Calculated properties

C23H28NO3P [P1] by r2SCAN+rVV10 -> shear modulus of elasticity 4.8 GPa, Young's modulus E 12.7 GPa, Poisson's ratio ν 0.32, calculated density 1.31 g/cm^3, bulk modulus 11.6 GPa, universal anisotropy index (5G_V/GR + KV/KR − 6) 4.0
Cu3Mn(PO4)4 [Pm] by r2SCAN+U -> Bader partial charge averaged over Cu sites 1.47 e, Bader partial charge averaged over Mn sites 2.08 e, Bader partial charge averaged over P sites 3.86 e, Bader partial charge averaged over O sites -1.37 e